DFT results

Ba2Sn3O8 (space group C2/m) was studied in r2SCAN, where its computed band gap equals 2.85 eV. FeRhB (space group Cmcm) was studied in r2SCAN, where its formation energy equals -0.17 eV per atom.